Calculated properties

| compound | space group | functional | net magnetization [μ_B/atom] |
|---|---|---|---|
| Au3Ga2Sn | P6_3/mmc, no. 194 | DFT-r2SCAN | 0.00 |